Computed values

Within DFT-r2SCAN, TiSbS2 (C2/c) is found to have a ΔEf of -1.0 eV/atom.

CoIr5 (Cmmm) was studied in DFT-r2SCAN, where its normalized volume derivative of the magnetic moment, (V/M)(dM/dV) equals 1.35 and its K equals 336 GPa.